Computed values

| formula | symmetry | system | method | d(Al–O) of the most stretched bond at tensile strain ε = 12.5% [angstrom] | d(Al–O) of the most stretched bond at tensile strain ε = 13.9% [angstrom] | d(Al–O) of the most stretched bond at tensile strain ε = 15% [angstrom] | d(Al–O) of the most stretched bond at tensile strain ε = 16.2% [angstrom] | d(Al–O) of the most stretched bond at tensile strain ε = 17.5% [angstrom] |
|---|---|---|---|---|---|---|---|---|
| Al2O3 | R-3c | corundum lattice, stretched along [10-11] with full lateral and shear relaxation | r2SCAN | 2.312 | 2.388 | 2.449 | 2.522 | 2.597 |